At the HISS level, C on O's site in monoclinic ZrO2 (P21/c) (on the O site with 3 Zr neighbours at a mean 2.09 Å, net spin 2 μB at charge +2 and 1 μB at charge +1, in a metastable form at charge +1) (remark: one charge is never the lowest (negative U); the spin is unsure; the host also self-traps holes; such values missed their lab check) shows an Eem for hole capture at q = +1 (vertical, if radiative) of 2.49 eV and a vertical photoionisation energy for hole release from charge state +2 of 4.76 eV.